Simulation summary

At the HSE06 level, hexagonal scandium orthoaluminate (P-6m2) shows a calculated direct band gap of 5.84 eV.